Calculated properties

[ωB97M-V//r2SCAN+rVV10] TiF4 adsorbed on α-cristobalite SiO2(101) with 4.9 single silanols per nm², coverage 0.61 per nm², intact (remark: the same calculation in r2SCAN+rVV10 missed its lab check): E_slab+ads − E_slab − E_ads,free = -1.01 eV